Calculated properties

Compound	Symmetry	Case	Method	Remark	Result
beta-NaFeO2-type cadmium germanium nitride (010) surface	-	3.4 Å film	HSE06 hybrid DFT	-	mean distance to the nearest neighbour 1.851 Å; distance between the film's outermost nuclei 2.161 Å; shortest distance between two atoms 1.746 Å
Y2PdGe	Amm2	(010) surface, 7.7 Å film	HSE06 hybrid DFT	-	density of states within about 0.2 eV of the Fermi level 0.445 states/eV per atom
CuFeO	No. 129	two-dimensional (2D) nanosheet, 2 layers	MVS	not the ground state	work function 4.13 eV
Cs2InBr5	I4mm	-	HSE06 hybrid DFT	-	calculated band gap 3.87 eV
Al6BP7	No. 160	v_Al^0 (site 5 of 6), 56-atom cell	HSE06 hybrid DFT	doubtful: the moment doesn't fit the electron count, so bands are partly filled on this k-mesh	calculated widest gap near the Fermi level 0.696 eV; calculated gap between filled and empty levels 0.000 eV; net spin moment of the cell 1.5 μB; largest spin moment on one atom 0.409 μB
Mn5CuS8	No. 216	v_S^0 (next to 1 Cu and 3 Mn), 28-atom cell, from the pure elements	PET-OMat-S (machine-learned potential)	-	defect formation energy 2.07 eV
Y2GeAs	Cmcm	-	PET-OMAD-S (machine-learned potential)	-	shear modulus (Hill average) 47.34 GPa; Young's modulus (Hill average) 118.5 GPa; Poisson's ratio (Hill average) 0.251; longitudinal speed of sound in a polycrystal 4.930 km/s; transverse speed of sound in a polycrystal 2.841 km/s; elastic Debye temperature 330.1 K
Al4Cu3Co	No. 123	Zn_Al (next to 6 Al and 8 Cu), 1 in 16	GGA-PBEsol	-	substitution energy -0.02 eV